First-principles data

Formula & Space group & System & Theory & Remark & Result \\
\hline
trigonal Al₃Pt₂ & P3̄m1, trigonal & - & DFT (PBE) & - & density of states within about 0.4 eV of the Fermi energy 0.195 states/eV per atom \\
germanium monosulfide & - & neutral Ge vacancy (V_Ge) in a sheet, 32-atom cell & DFT (PBEsol) & - & ionisation energy 5.2 eV \\
HfZrCl8 & P2 & - & DFT (PBE) & doubtful: it includes the strain energy of another functional's geometry & formation energy from the elements -1.9 eV per atom \\
Pt2ZnAg & P4/mmm & neutral Zn-on-Pt antisite, 32-atom cell & DFT (LDA) & - & density of states within about 0.4 eV of the Fermi energy 0.399 states/eV per atom \\